DFT (r2SCAN) predicts that Lu2 Pd1 Pt1 Si2 [Pc] has an average nearest-neighbor distance around Pt (CN = 3) of 2.349 Å and an average nearest-neighbor distance around Pd (CN = 3) of 2.353 Å.